Simulation summary

PET-OMat-S (machine-learned potential) predicts that Pb5Se2Te3 (100) (I4/mmm) (film 6.7 angstroms in thickness) has a surface formation energy of 0.42 J/m^2.
CHGNet 0.3.0 (machine-learned potential) gives BaIn5Ir2 (100) (Immm) (film 8.7 angstroms in thickness) a surface formation energy of 0.43 J/m^2.
MACE-MPA-0 (machine-learned potential) predicts that Mo5W4Zr (101) (P4/mmm) (film 9.3 angstroms in thickness) has a surface formation energy of 3.30 J/m^2.
PBEsol predicts that the (101) surface of LaNi4Ge2 (I4/mcm) (13.1 Å film) has a surface formation energy of 1.64 J/m^2.
r2SCAN gives CoFe2MnNi2 (110) (P4mm) (film 6.9 angstroms in thickness) (remark: doubtful: it includes the strain energy of another functional's geometry) a surface formation energy of 1.80 J/m^2.
PBEsol gives CSb2Sc2Y2 (100) (I4/mmm) (film 8.9 angstroms in thickness) a surface formation energy of 1.23 J/m^2.
r2SCAN predicts that Br2I4Rb2Tc (001) (C2/m) (film 6.3 angstroms in thickness) (remark: doubtful: a label or description may not fit the structure that was computed) has a surface formation energy of 0.08 J/m^2.
PET-OMAD-S (machine-learned potential) gives CdZr (110) (P4/nmm) (film 6.5 angstroms in thickness) a surface formation energy of 1.41 J/m^2.
r²SCAN+rVV10 gives Ru2ScZr (110) (Fm-3m) (film 9.0 angstroms in thickness) (remark: doubtful: it includes the strain energy of another functional's geometry) a surface formation energy of 2.60 J/m^2.
r2SCAN predicts that CHf2In (11-20) (R3m) (film 8.2 angstroms in thickness) has a surface formation energy of 2.28 J/m^2.
PET-OMat-S (machine-learned potential) gives Fe4Ir (110) (I4/m) (film 9.1 angstroms in thickness) a surface formation energy of 2.55 J/m^2.
r2SCAN gives CdMg2Se5Zn2 (100) (Imm2) (film 6.2 angstroms in thickness) a surface formation energy of 0.48 J/m^2.
r²SCAN+D3(BJ)-ATM gives K2PtSb2 (010) (Cmcm) (film 14.5 angstroms in thickness) a surface formation energy of 0.28 J/m^2.
PBEsol predicts that BiMnO4 (010) (Cmmm) (film 13.5 angstroms in thickness) has a surface formation energy of 0.59 J/m^2.
r²SCAN+rVV10 gives the (001) surface of NaP (P212121) (5.0 Å film) (remark: doubtful: it includes the strain energy of another functional's geometry) a surface formation energy of 0.42 J/m^2.
HSE06 gives M'-O4TaYb (010) (film 5.3 angstroms in thickness) (remark: doubtful: it includes the strain energy of another functional's geometry) a surface formation energy of 0.62 J/m^2.
LDA predicts that Ag3Au2 (10-11) (R-3m) (film 9.9 angstroms in thickness) (remark: doubtful: it includes the strain energy of another functional's geometry) has a surface formation energy of 1.34 J/m^2.
MS0 predicts that In2N4ScY (110) (P4mm) (film 11.7 angstroms in thickness) (remark: doubtful: it includes the strain energy of another functional's geometry) has a surface formation energy of 0.88 J/m^2.
MACE-MPA-0 (machine-learned potential) predicts that CoGeNiZn (110) (F-43m) (film 8.1 angstroms in thickness) has a surface formation energy of 1.03 J/m^2.
EAM (force field) gives Co2Ni2Pt (10-11) (R-3m) (film 4.4 angstroms in thickness) a surface formation energy of 2.26 J/m^2.
BLYP predicts that AlCu6Y2 (10-10) (P-3m1) (film 13.9 angstroms in thickness) (remark: doubtful: it includes the strain energy of another functional's geometry) has a surface formation energy of 1.12 J/m^2.
MEAM (force field) predicts that Co3Ni2 (10-11) (R-3m) (film 4.2 angstroms in thickness) has a surface formation energy of 2.03 J/m^2.
MS-PBEl predicts that Ag2CaSe4Si (100) (I222) (film 3.5 angstroms in thickness) (remark: doubtful: it includes the strain energy of another functional's geometry) has a surface formation energy of 0.11 J/m^2.
PBEsol predicts that FeMn5 (010) (Cmmm) (film 10.6 angstroms in thickness) (remark: doubtful: the cells may be in different spin or electronic states, so their differences needn't come from the stated change) has a surface formation energy of 3.84 J/m^2.
PBEsol predicts that AgMgPdZr (110) (F-43m) (film 9.3 angstroms in thickness) has a surface formation energy of 1.42 J/m^2.
r²SCAN+SOC predicts that the (001) surface of Cs2AgF4 (I4/mmm) (14.4 Å film) (remark: doubtful: it includes the strain energy of another functional's geometry) has a surface formation energy of 0.14 J/m^2.
PBEsol predicts that SnV (101) (I4/mmm) (film 12.4 angstroms in thickness) has a surface formation energy of 1.58 J/m^2.
HSE06 gives In2MgSr8 (001) (Immm) (film 16.1 angstroms in thickness) (remark: doubtful: it includes the strain energy of another functional's geometry) a surface formation energy of 0.42 J/m^2.
HSE06 predicts that CuNiSi2Zr (100) (I-4m2) (film 3.7 angstroms in thickness) (remark: doubtful: it includes the strain energy of another functional's geometry) has a surface formation energy of 2.11 J/m^2.
PBEsol gives Ca2CdSb2 (010) (Cmc21) (film 8.6 angstroms in thickness) a surface formation energy of 0.62 J/m^2.
PET-OMat-S (machine-learned potential) predicts that the (11-20) surface of PtB (P-3m1) (7.7 Å film) has a surface formation energy of 1.59 J/m^2.
PBEsol gives the (001) surface of NaRuPb2O6 (P21/c) (8.1 Å film) (remark: doubtful: the cells may differ in a second way, such as a distortion that only some of them made, so their differences needn't come from the stated change) a surface formation energy of 0.58 J/m^2.